When Rb4Pt3S5 in R3c is calculated with DFT-HSE06, the calculated band gap is 2.72 eV. We ran evGW0 on ZnIn2SeS3 in P2/m, monoclinic and found that its calculated band gap is 2.64 eV.